Within r²SCAN, Pt₃Sb in Pm3̄m is found to have an εd of occupied Pt states of -3.73 eV. Within r²SCAN+rVV10, TcCCl₇ in P1̄ is found to have a crystal density of 2.82 g cm⁻³, a decomposition energy ΔEd (compound minus competing phases) of 6 meV per atom and an atomization energy per atom of 3.32 eV atom⁻¹. TiFeAl in Cmcm was studied in r²SCAN, where its crystal density equals 5.04 g cm⁻³, its decomposition energy ΔEd (compound minus competing phases) equals 20 meV per atom, its atomization energy per atom equals 4.66 eV atom⁻¹ and its density of states at the Fermi energy equals 0.62 per eV per atom. Mo₂SeS₃ in P3m1 was studied in r²SCAN+rVV10, where its B0 equals 56 GPa. SrLaCuN2 in P4mm was studied in r²SCAN, where its formation enthalpy equals -0.93 eV atom⁻¹. Within r²SCAN+U, Cr3WO6 in R-3 is found to have a formation enthalpy of -2.13 eV atom⁻¹. LaAlGeS5 in P21/c was studied in r²SCAN+rVV10, where its magnetization M equals 0.00 Bohr magnetons per atom. NiAl₃SiN₅ in P222₁ was studied in r²SCAN, where its mean atomic volume equals 10.2 Å³ per atom.